Task: estimate the r2SCAN+rVV10 result for LiReCl6 [C2/m].
Answer: average volume per atom 24 Å³/atom